a-Ga-Zn-O (cation ratio Ga:Zn = 1:5), H atom (neighbours Ga at 1.62 Å (which has 3 O), Zn at 1.81 Å (3 O); nearest O at 2.71 and 2.75 Å) at an O vacancy holding two H (charge 0; as two H on metals; the missing O was bonded to 2 Ga and 1 Zn; nearest metals Ga at 1.8 Å, Zn at 2.0 Å, Ga at 2.8 Å, Zn at 3.2 Å and Zn at 3.3 Å) | HSE06 on r²SCAN geometries (remark: such values missed their lab check, which had only other elements; a learned potential made the glass; includes a lasting rearrangement of the glass) | NQCC C_Q for ²H: 0.065 MHz | EFG tensor asymmetry: 0.39
shorted FeCAP made of (001)-oriented Pca21 ZrO2 and (111)-oriented, titanium-terminated TiN electrodes, 8 cation planes thick, rock-salt TiN strained to fit the film, abrupt single-domain model, polarization counted from cubic fluorite, with 1/2 O removed for each outermost cation at its top interface | spin-polarized r²SCAN+rVV10 on geometries relaxed without spin (remark: not checked against measurements) | ΔE (Pup state minus P_down state): -0.01 J m-2
Mo(CO)3⁻ + C2H4⁺ ion-pair channel of gas-phase Mo(C2H4)(CO)3 under electron impact | CCSD(T)//ωB97X-D3(BJ) (remark: not checked against measurements) | minimum energy thermochemically required for the reaction at 0 K: 10.37 eV
rearranged form of amorphous Si3N4 with F and NH, one impact of a neutral 25 eV Ne atom, incident along the normal, aimed at a point 0.1 Å from the highest Si atom, on a line that passes 0.69 Å from F 0.6 Å above the top and 0.10 Å from Si 0.8 Å below the top, slab at 0 K | r²SCAN molecular dynamics (remark: one trajectory, not a mean; a learned potential made the glass) | Ne projectile depth at deepest penetration (from the topmost host atom, positive downward): -0.65 Å | projectile–F distance of closest approach: 1.34 Å | projectile–N distance of closest approach: 1.78 Å | projectile–Si distance of closest approach: 2.07 Å | max. recoil KE of any Si slab atom: 1.09 eV | max. recoil KE of any N slab atom: 1.15 eV
N(CH3)2/NiSi(010) (Ni/Si-terminated, axis convention b < a < c) | r²SCAN+rVV10//rev-vdW-DF2 (remark: the same calculation in rev-vdW-DF2 missed its lab check) | formation energy (gas-phase references: CH4, NH3, H2): 0.74 eV
the aqueous cleavage of the Si-O bond of Si(CH3)2(OH)-OSiH3 (a cluster model of a low-k organosilicate) by HF2⁻ with NH4⁺, 3 further explicit waters, etchant at 1 mol/L, its parts already together, associative path | ωB97M-V/C-PCM//B3LYP-D4 (remark: this method missed its lab check) | Gibbs free energy of association of the separated reactants into the reactant complex at 25 °C: 24.6 kJ mol⁻¹ | Gibbs free energy of the first transition state (Si-F bond formation) relative to the separated reactants at 25 °C: 76.1 kJ mol⁻¹ | Gibbs energy of the addition intermediate at 25 °C measured from the isolated reactants: 65.7 kJ mol⁻¹ | free energy of the product complex with respect to the isolated reactants at 25 °C: 30.2 kJ mol⁻¹
clean monoclinic HfO2(001) slab, surface Hf atom (bonded to 5 O, and to O of the adsorbate; 0.8 Å below the adsorbate-free surface's top heavy atom) beside intact adsorbed N2O, coverage 0.95 per nm² | r²SCAN ΔSCF on r²SCAN+rVV10 geometries (remark: its lab check passed, but had no case like this; the surface is metastable, as it has a lower form; less sure for a transition metal in a compound) | binding energy offset of the hafnium 4f7/2 photoemission peak from the substrate's own peak: 0.07 eV | ΔBE_initial(Hf 4f7/2) vs. substrate peak: -0.09 eV | final-state component of the Hf 4f7/2 CLS (referenced to the substrate line): 0.16 eV
amorphous In-Ga-Zn oxide (In:Ga:Zn = 3:2:1), O atom (bonded to 2 In and 2 Ga; 2.00 Å from the defect) at an O vacancy with one H 2.4 Å away (charge -1; as H on metal; the missing O was bonded to 1 In, 1 Ga and 2 Zn; the metals nearest to the vacant site are In at 1.7 Å, In at 1.9 Å, Ga at 2.5 Å, In at 2.5 Å and In at 3.4 Å) | r²SCAN (remark: not checked against measurements; a learned potential made the glass; it may ionize in a larger cell; metals trap two of the electrons, and in HSE06 such forms are almost never as stable as charge +1; without the cell's charged background, about 0.2 eV higher per unit of positive charge; with the core hole its sign may differ) | initial-state oxygen 1s core-electron binding energy minus its mean value in the film without defects: 0.40 eV | O 1s BE shift (initial state only, same atom, defective minus pristine): 0.16 eV
hydroxylated (010) surface of β-Ga2O3 with OH densities of 5.8 nm⁻² (terminal) and 5.8 nm⁻² (bridging), Zr atom (in C9H17N2Zr; bonded to 2 N and 5 C, and to 3 O of the surface) of the adsorbed product of the step O-H* + ZrCp(NMe2)3 → O-Zr(C5H5)(NMe2)2* + HNMe2, coverage 0.73 per nm² | r²SCAN on r²SCAN+rVV10 geometries (remark: the product may have lower forms) | atoms-in-molecules (AIM) charge on Zr in the ground state: 2.42 e | Bader charge of Zr with the core hole (hole charge included): 2.32 e | core-hole-induced increase in the adsorbate's Bader electron count (overestimates CT): 0.31
amorphous In-Ga-Zn oxide (In:Ga:Zn = 1:2:1), O atom (bonded to 2 In, 1 Ga and 1 Zn; to 2 In and 2 Ga without the defect; 3.62 Å from the defect) at an O vacancy (charge 0; the missing O was bonded to 1 In, 1 Ga and 1 Zn; nearest metals Ga at 1.7 Å, Zn at 1.7 Å, In at 2.9 Å, Ga at 3.1 Å and Ga at 3.2 Å) | HSE06 on r²SCAN geometries (remark: such values missed their lab check; a learned potential made the glass; includes a lasting rearrangement of the glass) | ¹⁷O quadrupolar coupling constant C_Q: -2.60 MHz
Si2CN4 (Aea2), Ti on C's site | r²SCAN | Q_Bader(Ti), q = +2: 2.03 e | Q_Bader(Ti), q = +1: 1.98 e | Q_Bader(Ti), q = 0: 1.94 e | Q_Bader(Ti), q = -1: 1.94 e | Q_Bader(Ti), q = -2: 1.91 e | Q_Bader(Ti), q = -3: 1.67 e
reaction Ru(dmpd)2* + H* → Ru(dmpd)* + Hdmpd* on Ru(0001) precovered with 10.1 H per nm², 1.59 nm² cell, Hdmpd: 2,4-dimethyl-1,3-pentadiene, dmpd: 2,4-dimethylpentadienyl | rev-vdW-DF2 (remark: this method missed its lab check on clean surfaces' barriers; the barrier may be far too high, as the path may not begin at the reactant's lowest pose; the layer rearranges into a higher form than its reference, and a lower one may exist; the search may have missed a lower arrangement of the layer; the path may rise further; a lower path may have been missed; only an estimate, as no saddle converged) | ΔE‡ from the separately adsorbed reactants: 1.25 eV
layered hexagonal (held flat) Al0.67Sc0.33N with P on 2.08% of the anion sites, stress-free, one quasi-random Al32Sc16PN47 cell | GGA-PBEsol (remark: not checked against measurements) | ΔE relative to wurtzite: 79.9 meV per formula unit
the aqueous cleavage of the Si-Br bond of Si(SiH3)3-Br (a cluster model of silicon after a halogen's etch) by water, 4 further explicit waters, in pure water, associative path | PBE0-D3(BJ)/SMD//B3LYP-D4 (remark: this method missed its lab check) | Gibbs free energy of association of the separated reactants into the reactant complex at 25 °C: 29.1 kJ mol⁻¹ | Gibbs energy of the addition intermediate at 25 °C measured from the isolated reactants: 14.7 kJ mol⁻¹ | free energy of the product complex with respect to the isolated reactants at 25 °C: -11.6 kJ mol⁻¹
Br at the Σ5 (310)[001] symmetric tilt grain boundary in bcc Mo, one solute atom per 0.78 nm² | r²SCAN (remark: only its sign was checked against measurements) | Δ(2γ_int) per solute atom in the Rice-Wang model, solute in the as-cleaved position (negative = embrittling): -4.83 eV | work of separation with solute minus that without, per area (solute not moved to another surface site after cleavage): -0.99 J m-2
the reaction Al(N(CH3)2)2Cl* → Al(N(CH3)2)2* + Cl* on Al-terminated D023-ZrAl3(110) | harmonic transition-state theory on RPBE//rev-vdW-DF2 | log₁₀ of the forward rate constant kf (s⁻¹) at 200 °C: 10.4 | log₁₀ of the forward rate constant kf (s⁻¹) at 300 °C: 10.9 | log₁₀ of the forward rate constant kf (s⁻¹) at 400 °C: 11.2 | log10(k_rev/s⁻¹) at 300 °C, per site at unit coverages: 9.1 | log10 of the reactive sticking probability at 300 °C: 0.0